DFT results

Within PBEsol, Cs3TaSeTe3 in R3m is found to have a formation energy from the elements of -0.86 eV per atom.
Within r2SCAN, Ca2LaNbO6 in P21/c is found to have a hole eff. mass (directional harmonic avg.) of 3.165 m_e.
monoclinic AuCl3 in P21/c, no. 14 (uniaxially strained by -1.5% along [100]) was studied in HSEsol, where its computed smallest direct gap equals 2.636 eV.
Within vdW-DF3-opt2, tetragonal AsBa2H in P4/nmm, no. 129 is found to have a Debye temperature (elastic) of 208.8 K.
AlGaS2Te in P43 was studied in SCAN (remark: doubtful: it includes the strain energy of another functional's geometry), where its relative energy vs. Pmm2 ordering equals -0.446 meV atom⁻¹.
Within PBEsol+SOC, Co3AgAl4 in Im-3m is found to have a density of electronic states g(E) within roughly 0.2 eV on either side of the Fermi level of 0.520 states/eV per atom, a largest local magnetic moment (spin contribution) of 0.407 Bohr magnetons and a maximum magnitude of the site-projected orbital moment of 0.024 Bohr magnetons.
orthorhombic AsB2Ga2N3 in Imm2, no. 44 was studied in HSE06, where its computed smallest direct gap equals 2.812 eV.
rhombohedral Al8As5PSb2 in R3m, no. 160 was studied in PBEsol, where its average electron effective mass equals 0.34 m_e.
Within r2SCAN, wolframite-type MoNiO4 (under 5 GPa) is found to have a mean atomic volume of 10.2 Å³ per atom.
monoclinic S2Sc3Se2 in C2/m, no. 12 (uniaxially strained by +2% along [010]) was studied in r2SCAN, where its mean atomic volume equals 22.5 Å³ per atom.
Within PBEsol+D3(BJ), monoclinic C3H9ClSn in P21/m, no. 11 is found to have a computed smallest direct gap of 4.702 eV.
monoclinic Ag3Au2Sc2 in C2/m, no. 12 was studied in PBEsol, where its mean atomic volume equals 17.6 Å³ per atom.